DFT results

NbVW2S7Se [Pm] / PBE+D3(BJ) / energy of mixing from Nb2W2S7Se and V2W2S7Se in the Pm structure: 8.862 meV/atom